Simulation summary

Formula	Symmetry	System	Method	Remark	Defect formation energy [eV]
AgI	I-4m2	neutral I vacancy, under +3% of biaxial strain in the (001) plane, 32-atom cell, Ag-rich	optB86b-vdW	doubtful: it includes the strain energy of another functional's geometry	2.68
WMoSe4	P-6m2	neutral Se-on-W antisite, 24-atom cell, from the pure elements	PBE+D3(BJ)	-	4.83